Compound	Space group	Functional	Near-Fermi-level density of states (DOS, window half-width ≈ 0.2 eV) [states/eV per atom]
Sr2CuO3	Immm	PBEsol	0.116